{"formula": "ScPd", "sg": "Pnma", "xc": "r2SCAN", "shear modulus μ [GPa]": 33, "Young's modulus E [GPa]": 90}
{"formula": "Nd3Ni2B2N3", "sg": "I4/mmm", "xc": "PBE", "shear modulus μ [GPa]": 85.8, "Young's modulus E [GPa]": 218}
{"formula": "Ir2As", "sg": "Fm-3m", "xc": "r2SCAN", "shear modulus μ [GPa]": 89, "Young's modulus E [GPa]": 239}
{"formula": "L10 PtZn", "sg": "P4/mmm", "xc": "r2SCAN", "shear modulus μ [GPa]": 71.9, "Young's modulus E [GPa]": 192}
{"formula": "CrTaGe", "sg": "P-62m", "xc": "r2SCAN", "shear modulus μ [GPa]": 93, "Young's modulus E [GPa]": 233}
{"formula": "Be4CuCo", "sg": "F-43m", "xc": "r2SCAN", "shear modulus μ [GPa]": 123, "Young's modulus E [GPa]": 288}
{"formula": "Gd2IrGe", "sg": "Amm2", "xc": "r2SCAN", "shear modulus μ [GPa]": 33, "Young's modulus E [GPa]": 89}
{"formula": "OsRe", "sg": "Pmma", "xc": "PBE", "shear modulus μ [GPa]": 236, "Young's modulus E [GPa]": 588}
{"formula": "Sn2KP2", "sg": "P63/mmc", "xc": "r2SCAN", "shear modulus μ [GPa]": 17, "Young's modulus E [GPa]": 44}
{"formula": "RbBe2CN3", "sg": "C2", "xc": "r2SCAN+rVV10", "shear modulus μ [GPa]": 40, "Young's modulus E [GPa]": 103}
{"formula": "Cu4Pd", "sg": "I4/m", "xc": "r2SCAN", "shear modulus μ [GPa]": 50, "Young's modulus E [GPa]": 137}
{"formula": "MnWB", "sg": "P4/m", "xc": "r2SCAN", "shear modulus μ [GPa]": 158, "Young's modulus E [GPa]": 357}
{"formula": "AuBe", "sg": "P213", "xc": "PBE", "shear modulus μ [GPa]": 45, "Young's modulus E [GPa]": 122}
{"formula": "GaVOs2", "sg": "Fm-3m", "xc": "PBE", "shear modulus μ [GPa]": 123, "Young's modulus E [GPa]": 320}
{"formula": "KFeP", "sg": "P4/nmm", "case": "no spin", "xc": "r2SCAN", "shear modulus μ [GPa]": 12, "Young's modulus E [GPa]": 31}
{"formula": "B20 RhSi", "sg": "P213", "xc": "r2SCAN", "shear modulus μ [GPa]": 95.4, "Young's modulus E [GPa]": 253}